Crystal; Symmetry; Case; Method; Result
HfSeTe; P2/m, #10; -1.2% strain applied along the [100] axis; PBE+D3(BJ); "strain-induced change in total energy 0.567 meV per atom; uniaxial stress (tension positive) -0.494 GPa"
D022 NbAl₃; I4/mmm, #139; +3.6% strain applied along the [001] axis; SevenNet-0 (machine-learned potential); "strain-induced change in total energy 8.636 meV per atom; uniaxial stress (tension positive) 4.807 GPa"
MnFe₂Ni₉; Cmmm, #65; (001)-plane biaxial strain: -0.5%; PET-OMat-S (machine-learned potential); "strain-induced change in total energy 0.413 meV per atom; mean biaxial stress (tension positive) -1.204 GPa"
MgZnHgTe₃; Imm2, #44; (001)-plane biaxial strain: -2%; SevenNet-l3i5+D3(BJ) (machine-learned potential); "strain-induced change in total energy 2.926 meV per atom; mean biaxial stress (tension positive) -0.742 GPa"